Computed values

| compound | symmetry | system | method | remark | result |
|---|---|---|---|---|---|
| Hf2Ir5Pt | Pbam | neutral Ir vacancy (site 1 of 3), 32-atom cell | r2SCAN+SOC | - | density of states within about 0.4 eV of the Fermi level 0.646 states/eV per atom |
| Ag2CdSiS3Te | Cm | (010) surface plane, film 11.8 angstroms in thickness | TM | doubtful: it includes the strain energy of another functional's geometry | surface energy 0.38 J/m² |